Computed values

formula	system	method	remark	result
layer of adsorbed SiH on silicon-terminated NbSi₂ (101̄2)	1.53 nm² cell	optB88-vdW//rev-vdW-DF2	not checked against measurements	adsorbate formation energy averaged over the layer, 0.7 nm⁻², with chemical potentials set by SiH₄(g) and H₂(g) -0.62 eV; adsorbate formation energy averaged over the layer, 2.0 nm⁻², with chemical potentials set by SiH₄(g) and H₂(g) -0.67 eV; adsorbate formation energy averaged over the layer, 3.9 nm⁻², with chemical potentials set by SiH₄(g) and H₂(g) -0.65 eV; adsorbate formation energy averaged over the layer, 5.9 nm⁻², with chemical potentials set by SiH₄(g) and H₂(g) -0.54 eV; adsorbate formation energy averaged over the layer, 7.8 nm⁻², with chemical potentials set by SiH₄(g) and H₂(g) -0.42 eV; adsorbate formation energy averaged over the layer, 9.8 nm⁻², with chemical potentials set by SiH₄(g) and H₂(g) -0.34 eV
low-density a-InGaZnO₄ (ρ = 5.53 g/cm³)	Zn atom (bonded to 5 O; 3.80 Å from the defect) at an O vacancy holding one H (charge +1; as H on metal; the missing O was bonded to 1 Ga and 3 Zn; nearest metals Ga at 1.9 Å, Zn at 2.1 Å, Zn at 2.7 Å, Zn at 3.3 Å and Zn at 3.4 Å)	LAK on r2SCAN geometries	such values missed their lab check; a learned potential made the glass	⁶⁷Zn NQCC (C_Q) -27.8 MHz